DFT results

According to MACE-MPA-0 (machine-learned potential), orthorhombic lanthanum dititanate (Cmc2_1) (+2.4% shear strain between [010] and [100]) has an E(ε) − E(0) of 1.486 meV atom⁻¹ and a shearing stress of 1.531 GPa. According to PET-OMAD-S (machine-learned potential), LaYLu2O6 (Pm) (+2% uniaxial strain along [100]) has an E(ε) − E(0) of 2.607 meV atom⁻¹ and an applied uniaxial stress (σ > 0 for tension) of 2.913 GPa. According to PET-OMAD-S (machine-learned potential), Li4NiPdAs4 (C2/m) (+1% biaxial strain in the (001) plane, other dimensions held) has an E(ε) − E(0) of 1.445 meV atom⁻¹ and a mean in-plane normal stress in the tension-positive convention of 1.315 GPa. According to PBE+D3(BJ), vanadia (V2O5) (P-1) (+1% biaxial strain in the (100) plane) has an E(ε) − E(0) of 1.871 meV atom⁻¹ and a mean in-plane normal stress in the tension-positive convention of 2.357 GPa. At the r²SCAN level, HfZr3O8 (P-4m2) (+0.8% biaxial strain in the (001) plane) shows an E(ε) − E(0) of 2.394 meV atom⁻¹ and a mean in-plane normal stress in the tension-positive convention of 4.621 GPa. According to PBE+D3, 1T-SnSe2 (P-3m1) (+3% uniaxial strain along [1-100]) has an E(ε) − E(0) of 6.095 meV atom⁻¹ and an applied uniaxial stress (σ > 0 for tension) of 2.468 GPa. At the SevenNet-0 (machine-learned potential) level, Al2B3N5 (R3m) (+1.5% uniaxial strain along [0001]) shows an E(ε) − E(0) of 3.304 meV atom⁻¹ and an applied uniaxial stress (σ > 0 for tension) of 8.977 GPa. According to PET-OMAD-S (machine-learned potential), C15 CaNi2 (Fd-3m) (+2.4% biaxial strain in the (001) plane, other dimensions held) has an E(ε) − E(0) of 11.03 meV atom⁻¹ and a mean in-plane normal stress in the tension-positive convention of 4.751 GPa.